First-principles data

Within WC, zinc-blende NbN (F-43m) (at 1.5 GPa) (remark: doubtful: it includes the strain energy of another functional's geometry) is found to have a ΔH relative to P63/mmc of 317.5 meV per atom.